Computed values

| compound | symmetry | system | functional | result |
|---|---|---|---|---|
| CdGaAlSiAs4 | Pc | - | r2SCANh | theoretical band gap 1.94 eV |
| tetragonal Y$_{4}$SiS$_{3}$ | I4/mmm, no. 139 | spin-orbit: if heavy | r²SCAN | r2SCAN electron-phonon resistivity at 300 K in the lowest-resistivity direction, including any SOC correction 18.73 uOhm cm; ρ$_{max}$/ρ$_{min}$ over directions (r2SCAN, SOC-corrected where applicable) 1.20; phonon-limited resistivity at 77 K from the Ziman formula (r2SCAN, including any spin-orbit correction) 2.66 uOhm cm; d ln ρ$_{e}$-ph/dT at T = 300 K (r2SCAN, SOC-corrected where applicable) 0.375 % per K; τ$_{Drude}$ (300 K, r2SCAN, SOC-corrected where applicable) 11.8 fs; r2SCAN plasma frequency 4.58 eV |
| rhombohedral Na$_{3}$SbSeS$_{3}$ | R3c, no. 161 | - | r2SCAN+rVV10 | lowest Γ-point optical vibrational wavenumber 62 cm-1; highest optical phonon frequency for q → 0 including the nonanalytic term 401 cm-1; mean infrared-active phonon frequency 109 cm-1 |
| orthorhombic TlPdTe | Pnma, no. 62 | - | r²SCAN | incompressibility 59 GPa |
| monoclinic PbCu$_{2}$O$_{2}$ | C2/c, no. 15 | - | r2SCAN+U | ρ$_{calc}$ 8.06 g/cm3; formation energy ΔE$_{cp}$ relative to the most competing phases 1 meV/atom |
| cubic K$_{2}$AgGaH$_{6}$ | Fm-3m, no. 225 | - | r2SCAN+rVV10 | formation energy per atom -0.11 eV per atom |
| tetragonal HfTi$_{4}$N$_{5}$ | I4/m, no. 87 | spin-orbit: if heavy | Eliashberg theory (on r2SCAN's linear response, with PBEsol's spin-orbit correction) | superconducting transition temperature from isotropic Eliashberg theory 13.5 K; anisotropic Eliashberg Tc with the r2SCAN functional (incl. SOC correction, if any) 14.0 K; λ 0.83; logarithmic average phonon frequency ω$_{log}$ in r2SCAN, including any spin-orbit correction 29.8 meV; linear specific heat coefficient γ$_{el}$ (r2SCAN, incl. any SOC correction) 18.51 mJ/(mol K²); r2SCAN London penetration depth λ$_{L}$ in the clean limit, including any SOC correction 38 nm |
| orthorhombic AgAu$_{4}$I$_{5}$ | C222$_{1}$, no. 20 | - | HSEsol | theoretical band gap 2.92 eV |